CH4 adsorbed on Al/Cu-terminated θ-CuAl2 (101) slab by rev-vdW-DF2 → C-H bond length within the adsorbate 1.10 Å
Ru(acac)3 adsorbed on Ru(0001) precovered with 5.0 CH3 per nm², 1.59 nm² cell, acac: acetylacetonate by rev-vdW-DF2 → C-H bond length within the adsorbate 1.16 Å
Ta(CH3)2(NH)Cl on N-terminated ε-TaN(10-11) by rev-vdW-DF2 (remark: some starts fell apart, so it may be short-lived) → C-H bond length within the adsorbate 1.14 Å, Ta-Cl bond length within the adsorbate 2.38 Å, Ta-N bond length within the adsorbate 2.08 Å